{"formula": "Al4V2O9", "sg": "P-3c1", "xc": "HSE06", "calculated band gap [eV]": 2.62}